## bare Cu(100), surface Cu atom (bonded to 8 Cu, and to F of the adsorbate; 0.1 Å above the adsorbate-free surface's top heavy atom; one of 4 alike) beside reacted XeF2 (split into Xe (on Cu) and 2 × F (on Cu)), coverage 0.99 per nm²
r2SCAN ΔSCF on r2SCAN+rVV10 geometries results
remark: its lab check passed, but had no case like this; other products may be lower
Cu 2p3/2 BE (vs. E_F, one-point calibration to experiment): 932.17 eV
ΔBE(Cu 2p3/2) vs. the substrate peak: -0.63 eV
initial-state term of ΔE_B(Cu 2p3/2) relative to the substrate line: -0.76 eV
final-state contribution to the Cu 2p3/2 core-level shift relative to the substrate peak: 0.13 eV

## substitutional nitrogen (N_O) near the interface in an amorphous HfO₂-on-InGa₃Zn₂O₈ stack, both layers amorphous, a-HfO₂ side, 1.1 Å from interface 1, site with 3 Hf nearest neighbors
TASK results
remark: one site in one model; a metastable level in HSE06; the same calculation in HSE06 missed its lab check
ε(0/-1) − E_VBM, a-InGa₃Zn₂O₈: 1.19 eV

## bulk crystalline Y₂O₃ (Ia-3), etch reaction 1/2 Y2O3(s) + 3 HCl(g) + CH3CN(g) → YCl3(CH3CN)(g) + 1.5 H2O(g)
r2SCAN+rVV10 results
overall reaction energy per atom removed: -0.16 eV

## Ta2N (P-31m), Bi migration by the vacancy mechanism, on Ta's site, paired with a vacancy of Ta
RPBE on r2SCAN geometries results
remark: not checked against measurements; activation energies built on it missed their lab check
activation energy for migration within the (001) plane: 4.19 eV
E_m (3D), upper bound: 4.88 eV
highest saddle-point energy for solute jumps, relative to the most stable solute–vacancy pair: 4.07 eV

## clean Co(0001) surface, surface Co atom (bonded to 9 Co, and to N of the adsorbate; 0.2 Å above the adsorbate-free surface's top heavy atom) beside intact adsorbed BuNH2, adsorbate coverage of 1.19 per nm²
RPBE ΔSCF on r2SCAN+rVV10 geometries results
remark: its lab check passed, but had no case like this; about the mean of a spin-split line
ΔBE(Co 2p3/2) vs. the substrate peak: -0.11 eV

## monoclinic O₂Zr (P2₁/c, no. 14), vanadium replacing Zr, overall spin moment 0 μB when the defect charge is +1, 1 μB when it is 0
DD-r2SCAN results
(+1/0) thermodynamic transition level above the valence band edge: 2.02 eV
(+1/0) thermodynamic transition level below the conduction band edge: 3.99 eV

## amorphous In-Ga-Zn oxide (In:Ga:Zn = 1:3:6), Zn atom (bonded to 4 O; 3.79 Å from the defect) at an O vacancy holding two H (charge 0; as two H on metals; the missing O was bonded to 4 Zn; nearest metals Zn at 1.8 Å, Zn at 2.1 Å, Zn at 2.4 Å, Zn at 2.8 Å and Ga at 3.4 Å)
r2SCAN results
remark: such values missed their lab check; a learned potential made the glass
C_Q (e²qQ/h) of ⁶⁷Zn: 17.5 MHz
asymmetry parameter of the nuclear quadrupole interaction: 0.61

## triclinic ordered GeSe₀.₂₅S₀.₇₅ (P-1, no. 2), Pd replacing Ge, ordered alloy, Wyckoff 2i, site coordination 2 S + 1 Se, d_avg = 2.48 Å
DD-RSH-CAM results
most positive stable charge state: 0.00 e
lowest value of q among the stable charge states: -2 e

## structurally amorphous Ta₆₀Al₁₅N₂₅, formed by rapid cooling of the melt
PBEsol results
remark: a learned potential made the glass
dens.: 13.2 g/cm³

## (101)-oriented alpha-cristobalite SiO₂ with 4.9 Q3 Si-OH surface sites per nm², band of the C-H stretch of CH2 bonded to C and N (the 2nd highest in wavenumber of 3 such; one mode per cell) at the reacting site after the step O-H* + SiMe3(NC4H8) → O-SiMe2(NC4H8)* + CH4, A_cell = 1.6 nm²
rev-vdW-DF2 results
remark: such values missed their lab check in r2SCAN+rVV10; the product may have lower forms
harmonic vibrational frequency: 2991 cm⁻¹

## the aqueous cleavage of the Si-Si bond of SiH(OH)-Si on an edge of a ten-atom cage cut from silicon and capped with H, as on a (100) face (a cluster model of silicon) by water (helped by NH3), 3 further explicit waters, etchant at 1 mol/L, direct path with no adduct
r2SCAN-D4/SMD//B3LYP-D4 results
remark: this method missed its lab check
ΔG of the reactant complex vs. separated reactants (25 °C): 5.3 kJ/mol
first-step activation free energy measured from the separated reactants (Si–O formation with Si–Si scission and H transfer, 25 °C): 36.1 kJ/mol
relative Gibbs energy ΔG of the intermediate (bond cleaved, incoming group bound to the central atom, 25 °C, separated reactants as zero): 12.2 kJ/mol
ΔG of TS2 vs. separated reactants (H transfer, 25 °C): 15.0 kJ/mol
ΔG(separated reactants → product complex) at 25 °C: -63.1 kJ/mol

## m-HfO₂, vacancy–C defect pair (Va_O–C_O), O sites: CN = 3 to Hf, d_avg = 2.08 Å, and CN = 3 to Hf, d_avg = 2.08 Å, M = 1 μB (q = +3), 0 μB (q = +2), metastable at q = +2
HSE06 results
remark: it has rearranged away from the named sites; one charge is never the lowest (negative U); such values missed their lab check
E_rel (q = +3, from the q = +2 geometry): 1.29 eV
HR factor, q = +3, starting at the q = +2 geometry: 44
effective phonon energy ħΩ in charge state +3, along the +3/+2 configuration coordinate: 25 meV
E_rel (q = +2, from the q = +3 geometry): 1.09 eV
HR factor, q = +2, starting at the q = +3 geometry: 37
effective phonon energy ħΩ in charge state +2, along the +3/+2 configuration coordinate: 24 meV